Calculations on Be_Al at the (111) intrinsic stacking fault in Al (space group Fm3̄m) with r2SCAN (VASP) yield a Q_Bader(Be), site nearest the fault plane of 0.3 e, a minimum Be–Al separation for the site nearest the fault plane of 2.740 angstrom, an off-center displacement of Be at the site closest to the fault plane of 0.04 angstrom, a Bader charge on Be in the bulk-like region far from the fault of 0.4 e, a smallest beryllium–aluminum separation well away from the fault of 2.768 angstrom and a distance of the Be atom from its ideal site in the bulk-like region far from the fault of 0.00 angstrom.